corundum-type Ga2O3 ((0001) in-plane biaxial strain of -2.4%) was studied in GFN1-xTB (tight binding), where its energy relative to the unstrained cell equals 11.72 meV/atom and its mean in-plane stress, positive in tension equals -7.719 GPa. Within PET-OMat-S (machine-learned potential), Fe2Co5Ni (P4/mmm) (-2% uniaxial deformation along [001]) is found to have a volume of 11.0 Å³/atom.